{"compound": "FeCoSi₄", "space_group": "R3̄m", "system": "neutral Va_Co, 24-atom supercell, referenced to the pure elements", "method": "SevenNet-l3i5 (machine-learned potential)", "defect formation energy [eV]": 1.52}
{"compound": "ZrN(101̄0) surface", "space_group": "P6₃/mmc", "system": "11.0 Å thick film", "method": "DFT-PBE", "remark": "doubtful: it includes the strain energy of another functional's geometry", "surface energy σ [J m-2]": 1.51}